Task: estimate the hybrid DFT (HSE06) result for TaPt8 [I4/mmm, No. 139].
Answer: theoretical bandgap 0.0 eV

Task: estimate the hybrid DFT (HSE06) result for YAgTe2 [C2/m, No. 12].
Answer: theoretical bandgap 1.2 eV